Formula; Space group; System; Theory; Third-order force as a percentage of the second-order force for classical thermal displacements; % of heat-carrying phonon scattering from 4ph processes; Wigner coherence term as a percentage of total κ_L
rhombohedral Mg2ScCr3Se8; R-3m; temperature: 300 K; DFT-r2SCAN; 18; 6; 2
trigonal dysprosium oxysulfide; P-3m1; temperature: 300 K; DFT-r2SCAN; 14; 4; 1
rhombohedral Zn3Al2S6; R3; temperature: 300 K; DFT-r2SCAN; 19; 8; 1
Al2GeS; I-42d; at 600 K; DFT-r2SCAN; 25; 13; 3